Q: What does r2SCAN give for a Zn atom (bonded to 3 O; to 4 O without the defect; 2.60 Å from the defect) at an O vacancy (charge 0; the missing O was bonded to 1 Ga and 3 Zn; nearest metals Ga at 1.5 Å, Zn at 1.5 Å, Zn at 2.6 Å, Zn at 2.7 Å and Ga at 3.6 Å) in amorphous InGaZnO4 (remark: not checked against measurements; a learned potential made the glass; with the core hole its sign may differ)?
A: The initial-state ΔBE(Zn 1s) vs. the Zn mean in the defect-free film is 0.70 eV and the initial-state contribution to the Zn 1s binding energy shift, referenced to the same atom with no defect present is 0.57 eV.